Computed values

| Formula | System | Theory | avg. C–Al separation (3 Al neighbours, C of the defect more distant from its closest Al) [angstrom] | Average distance to 3 neighbouring Al atoms from the defect C whose closest Al is nearer [angstrom] |
|---|---|---|---|---|
| corundum (aluminum(III) oxide) | C-C pair (C(O)–C(O)), charge state -2, C1 symmetry | HSE06 at r²SCAN's lattice | 1.920 | 1.894 |